| formula | space group | case | theory | calculated E_g [eV] |
|---|---|---|---|---|
| In₃Pu | Pm3̄m | - | HSEsol | 0.00 |
| Bi₄Cu₂Mg₂Ba₃ | P3̄m1 | +2% biaxial strain parallel to (0001) | vdW-DF2 | 0.00 |
| V2PdNi3 | P4/mmm | - | LDA+SOC | 0.00 |
| Al₂RhV₅ | P4̄m2 | - | DFT (PBEsol) | 0.00 |
| AlGa₂P₃ | Cm | pressure: 4 GPa | WC | 1.39 |
| PtSn₂S₆ | C2/m | -1.5% biaxial strain parallel to (001) | DD-r²SCANH | 2.34 |
| ZnN₆ | C2 | -3% biaxial strain parallel to (001) | mBJ | 4.62 |
| C₁₉Cr₂Fe₃O₁₉Sb₂ | P1̄ | under uniaxial strain of -3% in the [010] direction, other dimensions fixed | hybrid DFT (HSE06) | 2.80 |